Simulation summary

Compound, Symmetry, Method, Remark, "Near-Fermi-level density of states (DOS, window half-width ≈ 0.2 eV) [states/eV per atom]"
CuZn3O4, P-43m, PBEsol, "doubtful: the average over energy may be far from the value at the Fermi level itself, and can even change the other way", 0.610